Simulation summary

At the r2SCAN+rVV10 level, one HF on free-standing 1L h-BN with a ring hexavacancy (6 edge atoms, one H each) (at the transition state for passing through) shows a center-of-mass height h_COM measured from the sheet midplane of 0.19 Å, a lateral COM distance from the defect centre of 0.20 Å, an acute angle between the line from the molecule's F to its H and the sheet's normal of 60 degrees, a molecular Bader charge of -0.08 e, a shortest distance from the molecule's H to the sheet's H of 1.26 Å and a minimum H(molecule)–B(membrane) separation of 2.15 Å.